DFT results

crystal	space group	case	theory	remark	result	experiment
CoRu3Sb9Te3	R3	(12-32) surface, no spin	r²SCAN	may be polar	γ<sub>surf</sub> 0.9 J m-2	-
Zn<sub>2</sub>SnSiP<sub>4</sub>	I-4	-	HSE	-	computed E<sub>gap</sub> 1.9 eV	-
ordered Sn<sub>0.5</sub>Ge<sub>0.5</sub>S<sub>2</sub>	I-42m	-	r²SCAN+rVV10	-	theoretical density 3.62 g/cm3; energy relative to the most stable decomposition products 71 meV atom⁻¹; cohesive energy per atom 3.69 eV/atom	-
Y2Si2O7	Fd-3m	(110) surface	r²SCAN	may be polar	γ<sub>surf</sub> 1.5 J m-2	-
CaSi<sub>2</sub>B<sub>2</sub>O<sub>8</sub>	P-3	-	r²SCAN	-	theoretical density 2.93 g/cm3; energy relative to the most stable decomposition products 19 meV atom⁻¹; cohesive energy per atom 6.55 eV/atom	CaSi2B2O8 (danburite, Pnma): density 3 g/cm³ (298 K)
GeSbTe	P-3m1	-	r²SCAN+rVV10, for the best-conducting or the mean polarisation	above a zero of ε1 at 0.31 eV that is too damped to count	lowest plasmon resonance energy (max-conductivity or avg. polarization) 16.15 eV	-
Ta3C2N	P63/mmc	-	r²SCAN	-	bulk modulus 336 GPa	-
Sb2TeO8	P21/c	-	r²SCAN+rVV10	-	ΔE<sub>f</sub> -1.3 eV/atom	-
K5InS4	Pbca	(100) surface	r²SCAN+rVV10	perhaps lowered by a distortion	γ<sub>surf</sub> 0.3 J m-2	-
calcium vanadium oxide (CaV<sub>4</sub>O<sub>11</sub>)	C2/m	-	r²SCAN	-	theoretical density 2.84 g/cm3; energy relative to the most stable decomposition products 54 meV atom⁻¹; cohesive energy per atom 5.86 eV/atom	-
titanium dioxide (TiO<sub>2</sub>)	Pbcn	-	HSE06, of the electrons alone, at long wavelengths	-	refractive index 2.446; Δn 0.129	TiO2 (anatase, I41/amd): refractive index 2.524 (at 589 nm, mean of principal indices); TiO2 (rutile, P42/mnm): size of the birefringence 0.287 (mean value)
ScNb3O6	P6322	(0001) surface	r²SCAN	-	ionisation energy 2.3 eV	-